Calculated properties

crystal & system & functional & remark & core-level Li 1s binding-energy shift (relative to Li on Ga's site at charge -2) [eV] \\
\hline
wurtzite GaN & gallium-site boron paired with gallium-site lithium, charge -2, atom: Li with 4 N at 2.01 to 2.14 Å, part of the defect & HSE06 ΔSCF on r2SCAN geometries & such values missed their lab check, which had only other elements & 0.27 \\